Formula, Symmetry, Functional, Average effective mass of the heavier carrier (r2SCAN) [m_0]
monoclinic ordered AlGe0.5Si0.5S, "P2_1/m, monoclinic", "a calculation of effective masses (r2SCAN on HSE06's structure, without spin-orbit coupling)", 0.69
tetragonal Sr3PbSe2S2, "I4/mmm, tetragonal", "a calculation of effective masses (r2SCAN on HSE06's structure, without spin-orbit coupling)", 0.25